Calculated properties

formula	system	theory	remark	segregation energy ΔE_seg with respect to the slab's middle layers (negative values favour segregation) [eV per Ti]
a free-standing (-111) film of 6 cation layers cut from monoclinic (P21/c) HfO2	bare, doped with 1 Ti for Hf per 44 Å² cell, dopants in the outermost cation layer	PBEsol on r²SCAN+rVV10 geometries	the same calculation in r2SCAN+rVV10 missed its lab check	-0.242